Simulation summary

compound & system & functional & remark & result \\
\hline
the reaction Al(CH3)2* + RuCl4* → Al(CH3)2Cl* + RuCl3* on Al-terminated RuAl(100) & - & r²SCAN+rVV10//rev-vdW-DF2 & this method puts whole depositions too far uphill; a bond is so stretched that an adsorbate may be little more than its pieces & reaction energy (each species adsorbed separately) -0.66 eV \\
hydrogenated amorphous silicon carbon nitride (SiCN:H) with 39 at.% H (model composition Si$_{36}$N$_{22}$C$_{28}$H$_{54}$) & reaction Si-N + H2S → Si-SH + H-N of one molecule with one Si-N bond, lowest of all such bonds tested & rev-vdW-DF2 on r²SCAN+rVV10 geometries & barely checked against measurements; the glass is a bond-switching model; probably about 0.2 eV too low, to judge by coupled cluster on molecules; not counting bonds whose product is barely a minimum; the attacked bond doesn't fully break; a higher saddle may lie on the way & transition-state energy (relative to the free gas and the empty glass) 0.11 eV \\
Y-substituted wurtzite Al$_{0.75}$Sc$_{0.25}$N (8.33% cation-site substitution) & (0001) epitaxial film, biaxial strain of 0%, alloy modelled by one Al$_{32}$Sc$_{12}$Y$_{4}$N$_{48}$ SQS, spatially uniform P reversal passing through hexagonal BN-like layers & DFT-LDA & - & spontaneous polarization (half the charge switched along c) 107.7 μC/cm² \\
amorphous InZnO_x (In/Zn = 2/1) & O atom (bonded to 3 In; 3.46 Å from the defect) at interstitial H (charge -1; as H on metal; nearest metals In at 1.8 Å, In at 1.9 Å, Zn at 2.9 Å, In at 3.0 Å and Zn at 3.4 Å) & r2SCAN meta-GGA & such values missed their lab check; a learned potential made the glass; usually not the lowest form at this charge & quadrupole coupling C_Q of ¹⁷O 5.16 MHz; field-gradient asymmetry η 0.10 \\